According to DFT (r2SCAN), Y4Ir3Ag in R-3m (remark: metallic, and in good metals electrons carry most of the heat) has a bulk over shear modulus of 2.77, a longitudinal sound speed of 4.13 km/s, a transverse sound speed of 2.04 km/s, a mean sound speed of 2.29 km/s, a Debye temperature of 248 K and a minimum lattice thermal conductivity of 0.61 W/(m K).